Computed values

Formula; System; Theory; Remark; Quadrupole coupling C_Q of ⁶⁷Zn [MHz]
a-InGaZnO4 (cooling rate 3 K/ps); "Zn atom (bonded to 5 O; 3.89 Å from the defect) at an O vacancy (charge +2; the missing O was bonded to 2 In, 1 Ga and 1 Zn; nearest metals Zn at 2.0 Å, In at 2.4 Å, Ga at 2.6 Å, In at 2.8 Å and Zn at 3.2 Å)"; HSE06 on r²SCAN geometries; "such values missed their lab check; a learned potential made the glass"; -30.8